{"compound": "ScAu5", "space_group": "F-43m, no. 216", "method": "r2SCAN", "bulk modulus K [GPa]": 139}